First-principles data

r2SCAN+rVV10 predicts that Ca4ZnO5 (R-3m, rhombohedral) has a shear modulus of elasticity of 61 GPa and a Young's modulus of 159 GPa.
r2SCAN+U gives the (11-1) face of K3MnO3 (P2_1/c, monoclinic) an ionization potential of 1.8 eV.
Experiment gives ZnTe (F-43m) a shear modulus of 23.5 GPa and a Young's modulus of 61.1 GPa. r2SCAN+rVV10 predicts that zincblende ZnTe has a shear modulus of elasticity of 25 GPa and a Young's modulus of 65 GPa.
DFT-PBEsol predicts that Zr3NbC4 (C2/m, monoclinic) has a calculated band gap of 0.0 eV.
r2SCAN+rVV10 gives vulcanite CuTe a net spin moment of 0.0 μ_B/atom.
r2SCAN, against HSE06's band edges predicts that Co incorporated on the Ir sublattice (CoIr) in Y3IrO6 (R-3, rhombohedral) has a defect donor level below the conduction band edge of 3.26 eV, an EA − EV of 0.92 eV and a deepest defect level measured from the nearest band edge of 1.37 eV.
a learned potential, on slabs that it relaxed and DFT didn't gives Chevrel-phase Mo3Te4 a mean surface energy γ of the equilibrium morphology (slabs relaxed by ML force field, not by DFT) of 0.50 J/m2, a percentage area of the dominant form in the equilibrium habit, from slabs optimised with a machine-learned interatomic potential and not DFT of 78 %, a flatness of the Wulff polyhedron based on surface slabs relaxed only with a machine-learned force field of 1.05, a Wulff shape elongation (MLIP-relaxed slabs, no DFT relaxation) of 1 and an equilibrium morphology sphericity (slabs optimised by ML potential, not by DFT) of 0.87.
HSEsol predicts that Cs16Cu16TeSe15 (Fmm2) has a cell volume per atom of 36 Å³/atom.
DFT-r2SCAN gives Hf4CN (I4_1md, tetragonal) a net spin moment of 0.0 μ_B/atom.
DFT-r2SCAN gives ZrMnAl (Amm2, orthorhombic) a density ρ of 5.55 g cm⁻³, a formation energy ΔEcp relative to the most competing phases of 31 meV atom⁻¹, an energy of cohesion of 4.59 eV/atom and an electronic DOS g(EF) of 0.56 per eV per atom.
DFT-HSE06 gives DySiO (R-3m, rhombohedral) (remark: 4f levels left out) a calculated band gap of 1.2 eV.
DFT-r2SCAN predicts that Sc3In2Ga (P4/mmm, tetragonal) has an elongation of the equilibrium morphology of 1.18, a flatness of the crystal's equilibrium form of 1, an average surface energy of the equilibrium crystal shape of 1.13 J/m2, an E_f of a 5 nm nanoparticle of -0.384 eV/atom and an ECS sphericity of 0.91.
DFT-HSE06 gives SrSnTeO6 (P312, trigonal) a calculated direct band gap of 4.72 eV.
DFT-r2SCAN gives Mn3RuAl4 (Pmma, orthorhombic) a density ρ of 5.65 g cm⁻³, a formation energy ΔEcp relative to the most competing phases of 40 meV atom⁻¹, an energy of cohesion of 4.21 eV/atom and an electronic DOS g(EF) of 0.36 per eV per atom.
r2SCAN+rVV10 gives Bi3InTa4O16 (P2, monoclinic) a DOS effective mass of electrons mde of 3.05 m_e, a m*_DOS,h of 6.95 m_e, a smallest vertical gap to the next band up among states near the conduction band edge of 0.78 eV, an electron effective mass in the lightest direction of 1.22 m_e, a largest principal value of the conduction-band effective mass tensor of 7.64 m_e and a splitting between the spin-up and spin-down conduction band minima of 0.00 eV.
DFT-r2SCAN gives the (0001) face of BaGa (R-3m, rhombohedral) a vacuum work function of 2.8 eV.